We ran PBEsol on Ba<sub>3</sub>Au(11-20) surface in No. 166 (9.2 Å slab) and found that its workfunction is 2.45 eV.
When MoIr<sub>4</sub>Cu<sub>3</sub>Al<sub>4</sub>(1 0 0) surface in No. 5 (4.1 Å slab) is calculated with r2SCAN+SOC, the calculated band gap is 0.00 eV.
When Sc<sub>5</sub>RhPd<sub>4</sub> in No. 123 is calculated with SevenNet-0 (machine-learned potential), the lowest optical-branch frequency at the BZ center (negative for an imaginary mode) is 31.80 cm-1.
We ran PBEsol on HfZrCoAs in P21/m and found that its cell volume per atom is 16.9 A^3/atom.
When ordered Cd<sub>0.8</sub>Zn<sub>0.2</sub>O in No. 160 is calculated with r²SCAN, the shear modulus (VRH average) is 17.21 GPa, the Hill Young's modulus E<sub>H</sub> is 49.10 GPa, the C<sub>11</sub> is 136.2 GPa, the C<sub>12</sub> is 89.94 GPa, the C<sub>13</sub> is 93.52 GPa and the C<sub>33</sub> is 184.1 GPa.
When K<sub>2</sub>BC<sub>3</sub>N<sub>3</sub>(0 1 0) surface in No. 43 (6.6 Å slab) is calculated with PBEsol, the CBM depth below vacuum is 1.48 eV.
We ran HSE06 on an I-for-Cl substitution (next to 1 Ag) in tetragonal double perovskite Cs<sub>2</sub>AgAuCl<sub>6</sub> (1 in every 24 substituted) and found that its calculated max. energy gap near E<sub>F</sub> is 1.994 eV and its calculated energy separation between the highest filled and lowest empty states is 1.372 eV.
We ran HSE06 on Hf2InTe4 in P2/m and found that its average DOS within approximately ±0.4 eV of the Fermi level is 0.343 states/eV per atom.
We ran PET-OMAD-S (machine-learned potential) on the (010) surface of Ta2NbP in Cmcm (14.4 Å film) and found that its surface energy γ is 2.49 J/m².
When an As-for-Se substitution (5-fold site) in Ba<sub>2</sub>Se<sub>3</sub> in No. 109 (1 in every 18 substituted) is calculated with MACE-MPA-0 (machine-learned potential), the substitution energy is 1.24 eV.
When a neutral In vacancy (site 2 of 3) in In<sub>3</sub>Al<sub>2</sub>N<sub>3</sub>As<sub>2</sub> in No. 8 (30-atom supercell, referenced to the pure elements) is calculated with r2SCAN+SOC (remark: doubtful: it includes the strain energy of another functional's geometry), the formation enthalpy is 4.09 eV.
We ran HISS on YSeO<sub>3</sub>F(0 1 0) surface in No. 11 (14.0 Å slab) and found that its calculated band gap is 6.18 eV.
When TiVO<sub>4</sub> in No. 51 is calculated with BEEF-vdW, the net spin moment is 0.17 μB/atom.
We ran PBEsol on CaLa<sub>4</sub>Au<sub>5</sub> in No. 123 and found that its average DOS within approximately ±0.2 eV of the Fermi level is 0.848 states/eV per atom.
We ran r²SCAN on P substituting for N (site 2 of 2) in Ti4AlN3 in P63/mmc (16.7% P) and found that its lattice parameter a is 3.035 Å, its length of lattice vector c is 24.03 Å, its mean dopant–neighbour distance over the 6 closest atoms is 2.406 Å and its relative change in mean atomic volume is 6.491 %.
When Zr<sub>2</sub>NiP<sub>2</sub>(11-20) surface in No. 194 (5.6 Å slab) is calculated with r²SCAN, the average DOS within approximately ±0.2 eV of the Fermi level is 0.539 states/eV per atom.